Computed values

* layered hexagonal Zn0.67Mg0.33O (flatness imposed) with an Se content of 2.08% on the anion sublattice, no applied stress, one SQS realization with cell contents Zn32Mg16O47Se: r2SCAN+rVV10 (remark: not checked against measurements) energy relative to the wurtzite phase 64.9 meV per formula unit